hexagonal dinickel germanide (space group P-62m), As-for-Ge substitution (site 1 of 2), substitution level 1/9
functional: DFT (PBEsol)
density of states within about 0.4 eV of the Fermi level: 0.420 states/eV per atom